## orthorhombic hafnium germanate (space group Cmmm, no. 65), nitrogen substituting for oxygen (N_{O}) (next to 1 Ge and 2 Hf), 3.12% N
PBE results
calculated widest gap near the Fermi level: 0.667 eV
calculated gap between filled and empty levels: 0.667 eV

## elemental silicon
PBEsol results
lattice constant a: 5.432 Å
experimental value: a = 5.431 Å (diamond cubic, 300 K)

## tetragonal CsRb(1 0 0) (space group P4/mmm, no. 123), 7.0 Å film
PBE results
work function: 2.1 eV

## tungstenite (tungsten(IV) sulfide) (space group P6₃/mmc, no. 194), neutral tungsten vacancy (V_{W}), 24-atom cell, W-rich
LDA results
formation energy: 6.6 eV

## monoclinic AlIn₂N₃ (space group Cm, no. 8), neutral nitrogen vacancy (V_{N}) (site 3 of 6), 24-atom cell, from the pure elements
PBE+D3 results
remark: doubtful: it includes the strain energy of another functional's geometry
formation energy: 3.0 eV

## monoclinic Al₂InN₄Sc (space group P2/m, no. 10), neutral nitrogen vacancy (V_{N}) (next to 3 Al, 2 In and 1 Sc), 32-atom cell
PBEsol results
remark: doubtful
net spin moment of the cell: 0.160 μB
largest spin moment on one atom: 0.021 μB

## double perovskite MoO₆Sr₂Zn (space group I4/m, no. 87), neutral strontium vacancy (V_{Sr}), 30-atom cell
r2SCAN results
mean outward shift of the defect site's first shell of neighbours: 0.060 Å
largest shift of a host atom: 0.324 Å

## HfZrO4 (space group I41/a), neutral Hf interstitial, 24-atom cell
HSE06@PBE results
calculated widest gap near the Fermi level: 3.542 eV
calculated gap between filled and empty levels: 1.350 eV